Simulation summary

| Formula | System | Theory | Remark | O 1s XPS binding energy shift (initial-state approximation) referenced to the mean of all O sites in the defect-free film [eV] | O 1s binding energy shift without final-state effects, relative to the same atom in the absence of the defect [eV] |
|---|---|---|---|---|---|
| underdense amorphous InGaZnO₄ of density 4.75 g/cm³ | O atom (bonded to 1 In and 2 Zn; 2.04 Å from the defect) at an O vacancy (charge +2; the missing O was bonded to 1 In and 3 Zn; nearest metals Zn at 2.0 Å, Zn at 2.5 Å, In at 2.5 Å, Zn at 2.9 Å and Zn at 3.2 Å) | DFT (r2SCAN) | not checked against measurements; a learned potential made the glass; without the cell's charged background, about 0.2 eV higher per unit of positive charge; with the core hole its sign may differ | 0.13 | 0.21 |
| amorphous In-Zn oxide (In:Zn = 1:3) | O atom (bonded to 1 In and 4 Zn; to 1 In and 3 Zn without the defect; 3.74 Å from the defect) at an O vacancy holding one H (charge -1; as H on metal; the missing O was bonded to 1 In and 3 Zn; nearest metals Zn at 1.9 Å, Zn at 2.1 Å, Zn at 2.1 Å, In at 2.2 Å and Zn at 3.1 Å) | DFT (r2SCAN) | not checked against measurements; a learned potential made the glass; it may ionize in a larger cell; metals trap two of the electrons, and in HSE06 such forms are almost never as stable as charge +1; without the cell's charged background, about 0.2 eV higher per unit of positive charge; with the core hole its sign may differ | 0.23 | 0.08 |